[r2SCAN meta-GGA] CrRuIr6 (space group P4/mmm), Ag substituting for Ru, 1 in 4 (remark: doubtful): net spin moment of the cell = 6.712 μB
[HSE06 hybrid DFT] orthorhombic potassium calcium chloride KCaCl₃ (space group #63), Na substitutional on Ca, 1 in 6: net spin moment of the cell = 1 μB, largest spin moment on one atom = 0.157 μB
[r²SCAN+rVV10] Ba2In2O5 (space group C2/m), K substituting for Ba, 12.5% K: net spin moment of the cell = 1 μB, largest spin moment on one atom = 0.602 μB
[r2SCAN meta-GGA] tetragonal cesium rubidium sodium selenide CsRbNa₂Se₂ (space group #99), Pb substitutional on Na, 1 in 8: net spin moment of the cell = 1 μB, largest spin moment on one atom = 0.271 μB
[r²SCAN+D3(BJ)-ATM] trigonal Mo₂S₇TeTi₂ (space group #156), neutral Te-on-S antisite (site 6 of 7), 36-atom cell (remark: doubtful): net spin moment of the cell = 2.439 μB
[DFT (PBEsol)] monoclinic hafnium sulfide HfS₃ (space group #11), Bi substitutional on S (site 3 of 3), 1 in 24 (remark: doubtful: the moment doesn't fit the electron count, so bands are partly filled on this k-mesh): net spin moment of the cell = 0.556 μB, largest spin moment on one atom = 0.216 μB
[r2SCAN meta-GGA] hexagonal calcium indium nitride Ca₃InN₃ (space group #176), neutral Ca vacancy, 28-atom cell: net spin moment of the cell = 2 μB, largest spin moment on one atom = 0.691 μB
[HSE06 hybrid DFT] Cu3FeS4 (space group I-42m), Sb substituting for Fe, 1 in 4: net spin moment of the cell = 9.001 μB, largest spin moment on one atom = 3.594 μB
[r²SCAN+rVV10] monoclinic AlGaS₂Se (space group #8), Pb substitutional on Al, 1 in 6: net spin moment of the cell = 1 μB, largest spin moment on one atom = 0.223 μB
[HSE06 hybrid DFT] TlSe-type GaInTe₂ (space group #140), Ni substitutional on Ga, 1 in 8 (remark: doubtful): net spin moment of the cell = 2.994 μB
[r²SCAN+D3(BJ)] rhombohedral barium ruthenium aluminum oxide Ba₂RuAlO₆ (space group #166), neutral Al vacancy (site 2 of 2), 40-atom cell (remark: not the ground state): net spin moment of the cell = 9 μB, largest spin moment on one atom = 1.642 μB
[DFT (PBEsol)] tetragonal magnesium aluminum selenide MgAl₂Se₄ (space group #82), neutral Mg vacancy, 35-atom cell: net spin moment of the cell = 2 μB, largest spin moment on one atom = 0.233 μB
[r²SCAN+rVV10] pyrite-type O₂Pb, Ga substitutional on Pb, 1 in 8: net spin moment of the cell = 1.031 μB, largest spin moment on one atom = 0.143 μB
[r²SCAN+rVV10] beta-MgMoO₄, Ni substitutional on Mo (site 2 of 2), 1 in 4: net spin moment of the cell = 4 μB, largest spin moment on one atom = 1.109 μB
[DFT (PBEsol)] NiC4N6 (space group P42/mnm), Ga substituting for C, 1 in 16: net spin moment of the cell = 7 μB, largest spin moment on one atom = 1.553 μB
[rVV10] monoclinic CaO₄Sb₂ (space group #12), neutral H in an interstitial position, 28-atom cell (remark: doubtful: the cell isn't fully relaxed): net spin moment of the cell = 0.987 μB, largest spin moment on one atom = 0.054 μB
[DFT-LDA] monoclinic Ag₂O₄SiZn (space group #7), Ru substitutional on Ag (site 2 of 2), 25% Ru (remark: doubtful: the moment doesn't fit the electron count, so bands are partly filled on this k-mesh): net spin moment of the cell = 2.868 μB, largest spin moment on one atom = 2.200 μB
[r²SCAN+D4] trigonal magnesium cadmium zinc sulfide Mg₃Cd₂ZnS₆ (space group #156), neutral H in an interstitial position, 48-atom cell (remark: doubtful: the moment doesn't fit the electron count, so bands are partly filled on this k-mesh): net spin moment of the cell = 0.778 μB, largest spin moment on one atom = 0.065 μB
[mBJ] tetragonal BPSe₄ (space group #82), neutral native P interstitial, 30-atom cell (remark: doubtful): net spin moment of the cell = 1 μB, largest spin moment on one atom = 0.226 μB
[DFT (PBEsol)] cubic O₇V₂Zr (space group #205), Ti substitutional on vanadium, 1 in 8: net spin moment of the cell = 1.001 μB, largest spin moment on one atom = 0.143 μB
[DFT (PBEsol)] YSc4N5 (space group C2/m), neutral Sc vacancy (site 2 of 2), 30-atom cell (remark: doubtful: the moment doesn't fit the electron count, so bands are partly filled on this k-mesh): net spin moment of the cell = 1.138 μB, largest spin moment on one atom = 0.148 μB
[r2SCAN meta-GGA] trigonal Ba₃NiO₉Sb₂ (space group #164), Hf substitutional on Sb, 1 in 4: net spin moment of the cell = 4.99 μB, largest spin moment on one atom = 1.945 μB
[BEEF-vdW] tetragonal magnesium cadmium telluride MgCd₃Te₄ (space group #121), Ga substitutional on Cd (site 1 of 2), 1 in 12 (remark: doubtful: the moment doesn't fit the electron count, so bands are partly filled on this k-mesh): net spin moment of the cell = 0.501 μB, largest spin moment on one atom = 0.106 μB
[r²SCAN+rVV10] tetragonal O₃PbTi, Fe substitutional on Pb, 1 in 8 (remark: doubtful: the cell isn't fully relaxed): net spin moment of the cell = 4 μB, largest spin moment on one atom = 3.497 μB